Simulation summary

At the HSE06 level, Se on O's site in monoclinic ZrO2 (P21/c) (on the 4e site with 3 Zr + 1 O neighbours at a mean 2.21 Å) shows a nearest-neighbour Se–Zr distance, charge state 0 of 2.48 Å and a Se off-site displacement, q = 0 of 0.89 Å.